First-principles data

When beta-Sn3N4 is calculated with PET-MAD-S 1.6 (machine-learned potential), the C44 is 30.93 GPa. We ran MACE-MPA-0 (machine-learned potential) on Ba2VNbO6 (P4/mmm, tetragonal) and found that its C44 is 81.77 GPa. We ran MACE-MPA-0 (machine-learned potential) on LiGaC (P63/mmc, hexagonal) and found that its C44 is 11.72 GPa, its VRH Poisson's ratio is 0.372, its longitudinal sound velocity vl (polycrystalline) is 5.243 km/s, its speed of sound (shear waves, polycrystal) is 2.370 km/s and its elastic-constant Debye temperature TD is 339.4 K. We ran MACE-MPA-0 (machine-learned potential) on Sc2SrSnO6 (R3, rhombohedral) and found that its C44 is 57.32 GPa, its VRH Poisson's ratio is 0.299, its longitudinal sound velocity vl (polycrystalline) is 6.660 km/s, its speed of sound (shear waves, polycrystal) is 3.567 km/s and its elastic-constant Debye temperature TD is 499.7 K. When Ti2NbCN2 (P3m1, trigonal) is calculated with SevenNet-l3i5 (machine-learned potential), the C44 is 159.9 GPa, the VRH Poisson's ratio is 0.288, the longitudinal sound velocity vl (polycrystalline) is 8.786 km/s, the speed of sound (shear waves, polycrystal) is 4.791 km/s and the elastic-constant Debye temperature TD is 731.9 K. We ran PBE on NaLiS2 (P63/mmc, hexagonal) and found that its C44 is -2.23 GPa. We ran rSCAN on ZrAs (Fm-3m) and found that its C44 is 41.04 GPa, its VRH Poisson's ratio is 0.270, its longitudinal sound velocity vl (polycrystalline) is 5.653 km/s, its speed of sound (shear waves, polycrystal) is 3.175 km/s and its elastic-constant Debye temperature TD is 385.8 K. When La2AgZn (P4/mmm, tetragonal) is calculated with PET-OMat-S (machine-learned potential), the C44 is 25.78 GPa, the VRH Poisson's ratio is 0.297, the longitudinal sound velocity vl (polycrystalline) is 3.276 km/s, the speed of sound (shear waves, polycrystal) is 1.760 km/s and the elastic-constant Debye temperature TD is 194.2 K. When CsCl-type TiRu is calculated with PBE, the C44 is 87.70 GPa, the VRH Poisson's ratio is 0.283, the longitudinal sound velocity vl (polycrystalline) is 6.523 km/s, the speed of sound (shear waves, polycrystal) is 3.587 km/s and the elastic-constant Debye temperature TD is 486.9 K. We ran PET-OMat-S (machine-learned potential) on WTiCN (R3m, rhombohedral) and found that its C44 is 144.1 GPa, its VRH Poisson's ratio is 0.293, its longitudinal sound velocity vl (polycrystalline) is 6.777 km/s, its speed of sound (shear waves, polycrystal) is 3.668 km/s and its elastic-constant Debye temperature TD is 562.0 K. We ran PBE on Pd (Fm-3m) and found that its C44 is 66.90 GPa. As measured, it has a C44 of 71.2 GPa (fcc, 0 K). When CuPt-ordered InGaSb2 is calculated with MACE-MPA-0 (machine-learned potential), the C44 is 18.14 GPa, the VRH Poisson's ratio is 0.297, the empirical Vickers hardness estimate is 3.165 GPa, the longitudinal sound velocity vl (polycrystalline) is 3.669 km/s, the speed of sound (shear waves, polycrystal) is 1.972 km/s and the elastic-constant Debye temperature TD is 204.4 K.